First-principles data

Calculations on tetragonal Cd2 Mg1 S4 Zn1 (P4̄2m, tetragonal) with PBEsol yield a n∞ (orientational average) of 2.374.